DFT results

r2SCAN meta-GGA run on Zr3Sc2Zn [P4/mmm] finished: mean density of states in a window of roughly ±0.2 eV centred on EF = 1.177 states/eV per atom